Calculated properties

Crystal; Symmetry; System; Theory; Remark; Result
AlCuRu4Mo2 (11-20); #166; 6.4 Å film; HSE06; -; vacuum work function 4.79 eV
pyrite IrO2; -; Br_{O}, 1 in 16; PBEsol; -; DOS within ~0.4 eV of EF 0.624 states/eV per atom
BeSiAs2; #31; -; PBEsol0; -; computed band-gap energy 1.59 eV
Pt4Ni; I4/m; -; MEAM (force field); -; atomic volume 14.3 Å³/atom
Al3RhRu2 (110); #123; 8.4 Å film; LDA; doubtful: it includes the strain energy of another functional's geometry; γ_surf 2.60 J/m2
VF3 (001); #62; 7.8 Å film; PBEsol; -; vacuum work function 5.73 eV
AlZr3N (110); #63; 12.8 Å film; r2SCAN+SOC; -; vacuum work function 3.29 eV
PtSnHfS6; #149; -; rVV10; -; lowest ω_opt(Γ) (< 0 if imaginary) 31.83 cm^-1
Co2Mn2SiGe; #31; -; GAM; doubtful: it includes the strain energy of another functional's geometry; energy of mixing ΔE_mix (reference states: MnCoSi and MnCoGe, both in space group Pnma) 9.289 meV per atom
Y2Sc4AlN7; R-3m; neutral Y vacancy, 42-atom cell; PBEsol; doubtful; "net spin magnetic moment per cell 0.123 Bohr magnetons; maximum site-projected spin moment 0.016 Bohr magnetons"
Co2CaSiGe; #107; As_{Si}, 1 in 5; r2SCAN+rVV10; -; DOS within ~0.4 eV of EF 0.457 states/eV per atom
Mo8Ti (100); #12; 18.0 Å film; SG4; doubtful: it includes the strain energy of another functional's geometry; γ_surf 3.48 J/m2